OCH3-functionalized α-cristobalite SiO2(101) (4.9 groups nm⁻²), reaction OMe* + RuO4 → RuO4(OMe)* (bound by one of its O in the place of that OMe), lateral cell area: 1.63 nm² by HSE06-D3(BJ)//r2SCAN+rVV10 (remark: not checked against measurements) => adsorbed-product state energy with respect to the isolated reactants 0.76 eV
bare W(110), reaction C11H26NSi* + H2 → C11H27NSi + H* at a full inhibitor layer of (dimethylamino)dimethyl(octyl)silane (bound by SiMe2(nOct)(NMe2) → SiC11H26N* + CH3*; 1.3 per nm²), 1.48 nm² cell by r2SCAN+rVV10 (remark: this method missed its lab check on layers' densities and losses; the reference surface relaxed to a lower form) => adsorbed-product state energy with respect to the isolated reactants 0.53 eV, overall reaction energy, separated reactants to separated products 2.16 eV, gaseous product desorption energy 1.64 eV
amorphous HfO2 surface bearing 6.7 OH groups per nm², reaction O-H* + Hf(NO3)4 → O-Hf(NO3)3* + HNO3 at a full inhibitor layer of acetic acid (bound by AcOH + OH* → C2H3O2* + H2O; 6.7 per nm²), less one molecule per cell,, lateral cell area: 1.19 nm² by rev-vdW-DF2//r2SCAN+rVV10 (remark: not checked against measurements; a surface atom is drawn up, over an unknown barrier; one patch of a glass that a learned potential made) => adsorbed-product state energy with respect to the isolated reactants -0.43 eV, overall reaction energy, separated reactants to separated products -0.12 eV
bare Cu(111), reaction [C3H3N2]* + Ru(tmm)(CO)3 → [C3H3N2]Ru(tmm)(CO)2* + CO (Ru(tmm)(CO)3 = tricarbonyl(trimethylenemethane)ruthenium) at a full inhibitor layer of imidazole (bound by imidazole → C3H3N2* + ½ H2; 6.1 per nm²), 1.48 nm² cell, gas at 10 Pa by transition-state theory on optB88-vdW//r2SCAN+rVV10 (remark: not checked against measurements; from a constrained structure, not a true saddle; the final products' energy is unknown; with estimated vibrations) => log₁₀ of the net reaction rate per surface site (s⁻¹) at 150 °C, side reactions ignored -29.6, log₁₀ of the net reaction rate per surface site (s⁻¹) at 250 °C, side reactions ignored -24.1, log₁₀ of the net reaction rate per surface site (s⁻¹) at 350 °C, side reactions ignored -20.4
TiN(100) (clean surface), reaction [CH3O3S]* + Ru(tmm)(CO)3 → [CH3O3S]Ru(tmm)(CO)2* + CO (Ru(tmm)(CO)3 = tricarbonyl(trimethylenemethane)ruthenium) at a full inhibitor layer of methanesulfonic acid (bound by MeSO3H → CH3SO3* + ½ H2; 5.6 per nm²), 1.78 nm² slab cell, gas phase at 10 Pa by transition-state theory on r2SCAN+rVV10 (remark: not checked against measurements; its electronic state is in doubt; with estimated vibrations) => log₁₀ of the net reaction rate per surface site (s⁻¹) at 150 °C, side reactions ignored -20.0, log₁₀ of the net reaction rate per surface site (s⁻¹) at 250 °C, side reactions ignored -16.7, log₁₀ of the net reaction rate per surface site (s⁻¹) at 350 °C, side reactions ignored -14.4
Ru(0001) with O adatoms occupying 25% of the hcp hollow sites in a (2×2) array, reaction HfCl4 → HfCl3* + Cl* at a full inhibitor layer of butanethiol (bound by BuSH → C4H9S* + ½ H2; 5.7 per nm²), less one molecule per cell,, lateral cell area: 1.76 nm² by rev-vdW-DF2//r2SCAN+rVV10 (remark: not checked against measurements; the inhibitors move aside, over an unknown barrier; the reference layer relaxed to a lower form) => adsorbed-product state energy with respect to the isolated reactants -0.29 eV